Computed values

Crystal & Space group & Functional & Result \\
\hline
AcAuZn & P6$_3$/mmc & r2SCAN & Zn 3d electron count per atom (filled states) 9.9; occupied Zn 3d band center relative to the Fermi level -7.61 eV \\
Y$_2$Ru$_3$Zn & R$\bar{3}$m & r2SCAN & hyperbolic spectral bandwidth Δ(ħω) 0.00 eV; mean interband ε″ (800–2500 nm) 50 \\
In$_5$Sn$_2$Bi$_5$ & C2/m & r²SCAN+rVV10 & real permittivity ε′ at 633 nm -28; optical dielectric constant (imaginary part, 633 nm) 24 \\
RbF$_3$ & P2$_1$2$_1$2$_1$ & r²SCAN shifted to the HSE06 gap & photon energy hν at the 1 per micron onset of direct absorption 4.37 eV; calculated absorption onset energy minus bandgap 0.03 eV; photon energy hν at the 10 per micron onset of direct absorption 4.47 eV; direct-transition absorption coefficient α(589 nm) 0.00 per μm; ideal PCE at 0.5 μm absorber thickness (direct transitions only) 0.0 % \\